DFT results

[HSE06 hybrid DFT] barium orthotitanate (space group #62), temperature: 300: largest eigenvalue of the HSE06 κ_l tensor at 300 K = 2.22 W/(m K), mean phonon thermal conductivity κ_ph at 300 K for isotopically pure material (Boltzmann transport, HSE06) = 2.02 W/(m K), four-phonon scattering rate normalized to the total rate for heat-carrying phonons at 300 K (BTE at the HSE06 level) = 7.9 %, phonon mean free path at which the normalized cumulative κ_L reaches 0.5 (BTE with HSE06, T = 300 K) = 27.1 nm, κ_ph(300 K) along a from HSE06 Boltzmann transport calculations = 2.22 W/(m K), κ_ph,b (300 K, HSE06 BTE) = 1.66 W/(m K)